Computed values

formula; space group; theory; remark; result; measured
Zr6PdAl; I4/mmm; r²SCAN; -; "Zr-4d N(E_F) per eV per Zr atom 0.85; Pd-4d N(E_F) per eV per Pd atom 0.19; Al-3p N(E_F) per eV per Al atom 0.49"; -
RbCaYBr6; P-31c; r2SCAN+rVV10; -; "DOS effective mass m_d* of the conduction band 14 m₀; effective conduction band density of states (300 K) 1.3e+21 cm^-3; energy offset of the second conduction band from the first 0.00 eV; hole effective mass m_h* 4.5 m₀; hole density-of-states effective mass 10 m₀; effective valence band density of states (300 K) 7.9e+20 cm^-3"; -
C7H9Cl4Hg2NO; P-1; r2SCAN+rVV10; -; "elastic tensor component C44 7.9 GPa; elastic tensor component C55 4.8 GPa; elastic tensor component C66 4.0 GPa; elastic tensor component C14 1.0 GPa; elastic tensor component C15 -1.0 GPa; elastic tensor component C16 1.6 GPa"; -
AcBi2O4Br; P4/mmm; r²SCAN; -; "average Bader volume of Bi 21.1 Å3; average Bader volume of Ac 20.5 Å3; average Bader volume of O 14.2 Å3; average Bader volume of Br 34.7 Å3"; -
FrPbSb; C2/m; r2SCAN+rVV10; -; ΔE_f -0.4 eV per atom; -
BaIrCuGa2; P4/mmm; r²SCAN; -; ρλ product along the least favorable axis 37.9 ×10⁻¹⁶ Ω m²; -
Hf3Pd12Bi; P4/mmm; r²SCAN; -; "average Bader volume of Hf 12.4 Å3; average Bader volume of Pd 16.8 Å3; average Bader volume of Bi 19.4 Å3"; -
GePS; Pnna; r2SCAN+rVV10; -; effective mass of electrons 0.94 m₀; -
Y2CuP2O; C2/m; r2SCAN shifted to the HSE06 gap; -; "refractive index n (λ → ∞) 3.88; ε_inf 15.0; refractive index at a wavelength of 589 nm 3.75; double refraction at long wavelengths 0.980; birefringence (λ = 589 nm) 0.472; optical absorption edge at 1 μm⁻¹ (direct transitions only) 0.49 eV"; -
C10H8CdCl4N2; P2_1/c; r2SCAN+rVV10 shifted to the HSE06 gap; -; "optical absorption edge at 1 μm⁻¹ (direct transitions only) 4.96 eV; computed energy difference ΔE (absorption onset minus band gap) 0.27 eV; optical absorption edge at 10 μm⁻¹ (direct transitions only) 5.05 eV; α at 589 nm (direct transitions only) 0.00 per μm; theoretical maximum power conversion efficiency of a 0.5 μm thick solar cell from direct absorption 0.0 %"; -
Nd2MoTe4O14; P-1; r²SCAN; -; "EFG tensor eigenvalue V_zz for Mo 2.94 ×10²¹ V/m²; asymmetry parameter of the electric field gradient at Mo 0.54; magnitude of C_Q(Mo) 1.56 MHz; highest Mo NQR frequency 0.445 MHz"; -
La2In2Sn; C2/m; r²SCAN; -; density of states at the Fermi energy 0.17 per eV per atom; -
Mg2NiSi2; C2/m; r²SCAN; -; "n(Ni 3d) per atom summed over filled states 9.0; occupied Ni 3d band center relative to the Fermi level -2.58 eV; n(Si 3p) per atom summed over filled states 3.6; occupied Si 3p band center relative to the Fermi level -3.61 eV"; -
CoPtO4; P2_1/c; r2SCAN+U; -; "n(Co 3d) per atom summed over filled states 7.1; occupied Co 3d band center relative to the Fermi level -3.19 eV; n(Pt 5d) per atom summed over filled states 7.4; occupied Pt 5d band center relative to the Fermi level -4.85 eV; n(O 2p) per atom summed over filled states 4.9; occupied O 2p band center relative to the Fermi level -4.14 eV"; -
La8NiAg2; C2/m; r²SCAN; -; "volume-normalized absorption cross section of a small nanosphere in water (400–700 nm) 18 μm²/μm³; volume-normalized absorption cross section of a small nanosphere in water (700–1350 nm) 3.7 μm²/μm³"; -
YNiSn; P-62m; r²SCAN; -; "modulus of rigidity 58.7 GPa; E 148 GPa; Poisson's ratio σ 0.26; mass per unit volume 7.43 g/cc; incompressibility K 101 GPa; universal elastic anisotropy index 0.26"; -
Cu3Si; Pmmm; r²SCAN; -; ΔE_f 0.0 eV per atom; Cu3Si (phase not stated): formation enthalpy -13.6 kJ/mol
CsBiHg2Br8; P-1; r2SCAN+rVV10; -; volume 36 Å³/atom; -
UPt4Ge12; Im-3; r²SCAN; -; magnetic moment on the uranium atom 2.60 μB; -
LiHF2; R-3m; r2SCAN+SOC; -; "valence-band spin splitting 0.00 meV; valence-band spin-splitting strength α_v 0.00 eV Å; spin-splitting energy ΔE (CB) 0.00 meV; conduction-band spin-splitting coefficient α 0.00 eV Å"; -
Li2BaSiO4; P6_3cm; r²SCAN; -; "average Li Bader charge 0.89 e; average Ba Bader charge 1.62 e; average Si Bader charge 3.29 e; average O Bader charge -1.67 e"; -
CuGaAl2; Cmcm; r²SCAN; -; ΔE_f 0.0 eV per atom; -
Ti4RuZn3; P4/mmm; r²SCAN; -; "average Bader volume of Ti 11.1 Å3; average Bader volume of Ru 21.0 Å3; average Bader volume of Zn 18.2 Å3"; -
CsPrP4O12; P2_1; r²SCAN; 4f levels left out; computed energy gap 6.1 eV; -
K2MgS2; Ibam; HSE06; -; computed energy gap 4.0 eV; -
VMn5Al4; P4/mmm; r2SCAN+SOC; -; "V orbital magnetic moment (spin quantization axis along c) -0.021 μB; vanadium orbital moment m_orb for S ∥ a -0.020 μB"; -
SrZn2AsN; Cmcm; r2SCAN shifted to the HSE06 gap; -; "computed energy difference ΔE (absorption onset minus band gap) 0.16 eV; optical absorption edge at 10 μm⁻¹ (direct transitions only) 1.51 eV; α at 589 nm (direct transitions only) 30 per μm; theoretical maximum power conversion efficiency of a 0.5 μm thick solar cell from direct absorption 19.7 %"; -
Sr2MnV2O8(OH); P2_1; r2SCAN+U; -; magnetic moment on the manganese atom 3.34 μB; -
Sr2La4Sn3O2; I4/mmm; r²SCAN; -; volume 30 Å³/atom; -
Y4RuSe2; Cmcm; r2SCAN+rVV10; -; mean imaginary part of the interband dielectric function from 800 to 2500 nm 22; -
HfTi5Ga6; Immm; r²SCAN; -; "n(Ga 4p) per atom summed over filled states 2.4; occupied Ga 4p band center relative to the Fermi level -3.24 eV"; -
Ba3PdIn2; C2/c; r²SCAN; -; "Ba-5d N(E_F) per eV per Ba atom 0.57; Pd-4d N(E_F) per eV per Pd atom 0.14; In-5s N(E_F) per eV per In atom 0.023; In-5p N(E_F) per eV per In atom 0.81"; -